Computed values

* TaFePt2 in I4/mmm, No. 139: PBEsol magnetization M 0.55 Bohr magnetons per atom
* YIr2O6 in P-31m, No. 162, (11-20) surface, thickness t = 5.2 Å: r²SCAN (remark: not the ground state) magnetization M 0.33 Bohr magnetons per atom
* Ti2Co5Cu in I4/mmm: r²SCAN (remark: doubtful) magnetization M 0.46 Bohr magnetons per atom
* VSnSSe3 in Pm, sheet, 1 layer: LDA magnetization M 0.14 Bohr magnetons per atom
* Li3UO4 in I4/mmm, (100) surface, 11.1 Å film: HSE06 magnetization M 0.12 Bohr magnetons per atom
* Cu2MoCl6 in R3, No. 146: rVV10 magnetization M 0.22 Bohr magnetons per atom
* NbV3S8 in Imm2, No. 44: r²SCAN+D3(BJ) magnetization M 0.31 Bohr magnetons per atom
* SrCo2PAs in I4mm, No. 107: LDA magnetization M 0.07 Bohr magnetons per atom
* Nb4CrN5 in I4/m, No. 87: HSE06 magnetization M 0.27 Bohr magnetons per atom
* manganese bromide in P6_3mc, No. 186, two-dimensional structure, number of layers: 3: HSE06 magnetization M 1.67 Bohr magnetons per atom
* double perovskite strontium cobalt tungstate in I4/m, No. 87, (100) surface, thickness t = 8.3 Å: HISS (remark: not the ground state) magnetization M 0.30 Bohr magnetons per atom
* PdFeOTe in P4/nmm: HSE06 magnetization M 1.06 Bohr magnetons per atom
* UAsS in I4/mmm, No. 139, (100) surface, thickness t = 3.8 Å: LDA magnetization M 0.67 Bohr magnetons per atom
* Co6BSi2 in P-62m: PBEsol magnetization M 0.47 Bohr magnetons per atom
* Rb2ReI6 in Fm-3m, No. 225: HSE06 (remark: not the ground state) magnetization M 0.33 Bohr magnetons per atom
* HfCo6Zn5, (010) film, about 12 Å thick ({110} on the underlying cubic axes), with Li for the outermost Zn: N12 (remark: doubtful) magnetization M 0.30 Bohr magnetons per atom
* Ir2CoNi, (100) film, about 7 Å thick, with Ru for the outermost Co: r²SCAN magnetization M 0.71 Bohr magnetons per atom
* Ni3Fe in P63/mmc: HSE06 (remark: doubtful: the run may have ended in a false, metastable or unconverged electronic or spin state) magnetization M 1.36 Bohr magnetons per atom [expt.: Fe0.25Ni0.75 (Pm-3m): saturation moment per atom 1.22 μB (single crystal, 300 K, atomically ordered, volume magnetization)]
* ZnVO3 in P-1, No. 2, (001) surface, thickness t = 15.0 Å: vdW-DF-C09 magnetization M 0.20 Bohr magnetons per atom
* L12 VPd3, (111) surface, thickness t = 11.1 Å: PBEsol magnetization M 0.24 Bohr magnetons per atom
* Nb4Mn4Ru4AlGa3 in P-43m, No. 215: PBEsol magnetization M 0.23 Bohr magnetons per atom
* Ag3Al7, (110)-oriented slab, roughly 12 Å in thickness, a {551} face of the cubic parent, outermost aluminum substituted with cobalt: PBEsol magnetization M 0.09 Bohr magnetons per atom
* Ru2CoAg in P3m1, No. 156, (11-20) surface, thickness t = 4.0 Å: PBEsol magnetization M 0.46 Bohr magnetons per atom
* EuCrO3, (001)-oriented slab, thickness ≈ 8 Å, Se substituted for the outermost O: HSE06 magnetization M 1.80 Bohr magnetons per atom
* Pt4Ni5 in C2/m, No. 12, (110) surface, thickness t = 6.7 Å: PBEsol magnetization M 0.64 Bohr magnetons per atom
* Co4Pt5Zn in P4/mmm, No. 123, (110) surface, thickness t = 5.7 Å: PBEsol magnetization M 0.96 Bohr magnetons per atom
* cobalt in P6/mmm, No. 191: PBEsol+SOC magnetization M 1.61 Bohr magnetons per atom [expt.: Co (hcp, P63/mmc): saturation moment per atom 1.7 μB]
* Mn2Ga2Sn, (0001) film, about 15 Å thick (on the ordered crystal's own axes): vdW-DF2 magnetization M 0.92 Bohr magnetons per atom
* CoO in P63mc: HSE06 (remark: not the ground state) magnetization M 1.50 Bohr magnetons per atom
* Cs2TlMnCl6 in Fm-3m, No. 225, (110) surface, thickness t = 14.9 Å: HSE06 magnetization M 0.40 Bohr magnetons per atom
* MnFe8 in I4/mmm, (110) surface, 11.8 Å film: HSE06 magnetization M 2.87 Bohr magnetons per atom
* B2 GdAl, (110) surface, thickness t = 5.1 Å: PBEsol magnetization M 3.67 Bohr magnetons per atom